Computed values

| Formula | Space group | System | Theory | Remark | Result |
|---|---|---|---|---|---|
| the aqueous cleavage of the Zn-O bond of Zn(OH)(H2O)2-OIn(OH)2(H2O) (a cluster model of an oxide of In, Ga, Zn or Sn, such as IGZO or ITO) by oxalic acid | - | 3 further explicit waters, etchant at 1 mol/L, a path on which the metal first binds the new group | ωB97M-V/SMD//B3LYP-D4 | this method missed its lab check; includes the metal's uptake of water; the metal may hold too few waters; forms with a further bridge, which can be much lower, were left out | ΔGPC relative to isolated reactants (T = 25 °C) -97.3 kJ mol⁻¹ |
| ordered Hf0.5Zr0.5O2 | Pc | (C_O + Y_Hf) complex, polar orthorhombic phase, Hf and Zr in alternate (001) planes, charge 0, spin 1/2, on the O site with 2 Hf and 2 Zr at a mean 2.19 Å, about C1 symmetry, nucleus: C with 1 O at 1.43 Å, 2 Zr at 2.22 to 2.25 Å, 1 Hf at 2.41 Å and 1 Y at 2.61 Å, part of the defect and with the most spin | r2SCAN on HSE06 geometries | this charge is never the stable one | site spin magnetisation (Voronoi-cell integration) 0.654 electrons |
| pristine β-Si3N4(10-10) | - | etch step CCl4(g) → CCl3 (near the surface, with no covalent bond to it) + Cl (on 1 Si), with the surface's N-Si and N-Si parted (CCl4 breaking its C-Cl bond), periodic slab with a lateral area of 1.32 nm² | r2SCAN+rVV10 | not checked against measurements; no saddle was found | reaction barrier relative to the initial structure of the pathway 0.00 eV |
| second transition state in the aqueous cleavage of the Si-C bond of Si(OH)F2-CH3 (a cluster model of a low-k organosilicate) by F⁻ with NH4⁺ | - | 3 further explicit waters, etchant at 1 mol/L, its parts already together, associative path; at this point: Si-O forms and 2 H transfers | ωB97M-V/SMD//B3LYP-D4 | - | Si–C(leaving group) Wiberg bond index 0.70; net atomic charge of the silicon centre from intrinsic atomic orbitals 1.82 e; IAO charge on the leaving C -0.92 e; Wiberg bond index of the forming Si–O bond 0.49 |
| cubic Dy$_2$O$_3$ | - | Fe dopant on a Dy site, 8a site, 6-fold coordinated by O, average neighbour distance 2.28 Å, with elemental reservoirs | HSE06 hybrid DFT | a hybrid suits this metal reservoir poorly; the guest's 4f shell is frozen; not checked against measurements | charge-state -1 formation energy (EF at the VB maximum) 8.79 eV |
| H2O2* → OOH* + H* on Rh(111) precovered with 9.9 CO/nm² | - | simulation cell of 1.01 nm² in the surface plane | rev-vdW-DF2 | this method missed its lab check on clean surfaces' barriers; an adsorbed state may be short-lived | activation energy of the reverse reaction from the separately adsorbed products 0.55 eV |
| gas-phase dissociative ionization e⁻ + MgPh2 → MgPh + Ph⁺ + 2 e⁻ | - | - | PBE0-D3(BJ)//ωB97X-D3(BJ) | not checked against measurements | thermochemical reaction threshold ΔE(0 K) 11.12 eV |
| OOH on O-precovered Ru(0001) (11.8 O/nm²) | - | simulation cell of 1.02 nm² in the surface plane | optB88-vdW//rev-vdW-DF2 | the same calculation in rev-vdW-DF2 missed its lab check on clean surfaces; an adsorbed state may be short-lived; a bond is so stretched that an adsorbate may be little more than its pieces; includes a transfer of charge that depends on the cell, and is probably overstated | weakening of adsorption relative to the clean surface (positive if weaker) 0.78 eV |
| F-Si(110) surface with each top Si atom singly terminated | - | etch step (*Si)(*SiF)2SiF + F2(g) → (*Si)(*SiF)SiF2 + *SiF2 (F2 breaking the Si-Si chain bond), periodic slab with a lateral area of 1.25 nm² | transition-state theory on RPBE//r2SCAN+rVV10 | r2SCAN+rVV10 missed its lab check on barriers; a lower path may exist; for an etchant aimed at that atom, though a free one may go elsewhere | log10 of the forward rate per vacant site (s⁻¹) from the gas at a reactant partial pressure of 1 Torr and 25 °C -2.3; log10 of the forward rate per vacant site (s⁻¹) from the gas at a reactant partial pressure of 1 Torr and 250 °C 0.2; log10 of the forward rate per vacant site (s⁻¹) from the gas at a reactant partial pressure of 1 Torr and 600 °C 1.7 |
| bare Al(111) | - | F atom (in F4W; bonded to W, and to Al of the surface; one of 3 alike) of the adsorbed product of the step WF5* → WF4* + F* (earlier: WF6 dissociates at its bond to F), coverage 0.91 per nm² | PBEsol ΔSCF on r2SCAN+rVV10 geometries | its lab check passed, but had no case like this; not fully relaxed in its magnetic state; may be in another magnetic state; the product may have lower forms | F 1s core-level binding energy relative to EF (calibrated against one experimental peak) 685.63 eV |
| amorphous mixed oxide of indium, gallium and zinc in the atomic proportions 4:1:1 | - | O atom (bonded to 3 In; 2.90 Å from the defect) at an O vacancy with one H 4.0 Å away (charge -1; as H on metal; the missing O was bonded to 4 In; the metals nearest to the vacant site are In at 1.7 Å, In at 1.9 Å, In at 2.0 Å, Zn at 3.7 Å and Ga at 3.8 Å) | LAK on r2SCAN geometries | such values missed their lab check; a learned potential made the glass; metals trap two of the electrons, and in HSE06 such forms are almost never as stable as charge +1 | ¹⁷O NMR quadrupolar coupling parameter C_Q 3.93 MHz |
| wurtzite GaN | P63mc | B on Ga's site next to interstitial N, charge +2, Cs symmetry, local vibrational mode: the 4th highest of 11 | r2SCAN meta-GGA | - | ν_harm(¹⁵N) − ν_harm(¹⁴N) for isotopic substitution of the defect N -18.3 1/cm |
| bare tetragonal W2N(001), of the β-Mo2N type | - | ordered monolayer of the thiol C6H6S (R-SH → RS* + ½ H2, R = phenyl), 3.64 molecules per nm², 2 per cell | rev-vdW-DF2 | a ring has leant over, and binds through its carbons | average number of bonds to the surface 5 per molecule; average distance from the adsorbate's C to the surface W atoms it is bonded to 2.38 Å; average distance from the adsorbate's S to the surface W atoms it is bonded to 2.61 Å |
| MoP | P-6m2 | interstitial O diffusion, at the energy maximum along the (001) in-plane migration path, 1 P and 2 Mo around O | r2SCAN meta-GGA | rough, from a coarse k-mesh | relaxation volume 12.7 Å3 |
| monoclinic HfO2 | P2_1/c | (Nb_Hf + Si_Hf) complex, in the q = +1 charge state | r2SCAN meta-GGA | - | Hf Bader charge (one atom, 2.9 Å from the defect center) 2.67 e; O Bader charge (one atom, 3.1 Å from the defect center) -1.24 e; O Bader charge (one atom, 3.3 Å from the defect center) -1.30 e; O Bader charge (one atom, 3.5 Å from the defect center) -1.47 e; O Bader charge (one atom, 3.6 Å from the defect center) -1.26 e; O Bader charge (one atom, 3.8 Å from the defect center) -1.25 e |
| dissociative electron ionisation of an isolated Co(CO)3(NO) molecule into Co(CO)2(NO)⁺, neutral CO and 2 outgoing electrons | - | - | CCSD(T)//ωB97X-D3(BJ) | not checked against measurements; some of this molecule's thresholds have a large triples correction | thermochemical reaction threshold ΔE(0 K) 9.43 eV |